Computed values

When SrIn$_{2}$CdCl$_{6}$ [#146] is calculated with PBEsol, the V/N is 30 Å3/atom.
We ran mBEEF on Ta2NbMo3 [R-3m] and found that its V/N is 17 Å3/atom.
We ran PET-OMat-S (machine-learned potential) on Fe$_{2}$ZnSi [#123] (+1.5% uniaxial strain parallel to [001]) and found that its V/N is 11 Å3/atom.
When PdAg2Cu3Sn6 [P3m1] (-1% uniaxial strain along [0001]) is calculated with PET-OMAD-S (machine-learned potential), the V/N is 20 Å3/atom.
When CdHgZn$_{6}$Te$_{8}$ [#8] (-1.5% uniaxial strain parallel to [010]) is calculated with PBEsol, the V/N is 29 Å3/atom.
We ran PBEsol on ScNi2Si3 [I4/mmm] and found that its V/N is 14 Å3/atom.
When SrCaF$_{4}$ [#123] is calculated with r2SCAN, the V/N is 15 Å3/atom.
We ran r2SCAN+rVV10+SOC on Ru$_{2}$Ni$_{3}$Al$_{3}$Si$_{2}$ [#38] ((001) in-plane biaxial strain of +3%) and found that its V/N is 12 Å3/atom.
When K$_{3}$RbHgP$_{2}$ [#160] is calculated with PET-MAD-S 1.6 (machine-learned potential), the V/N is 37 Å3/atom.
When Zr$_{4}$Ti$_{4}$CdAg$_{3}$ [#107] is calculated with rVV10, the V/N is 20 Å3/atom.
When NbGeC$_{2}$ [#156] ((0001) in-plane biaxial strain of -2%) is calculated with PBEsol, the V/N is 13 Å3/atom.
When Cs4Ag2PAs [Amm2] (-1.6% biaxial strain in the (100) plane) is calculated with HSE06, the V/N is 36 Å3/atom.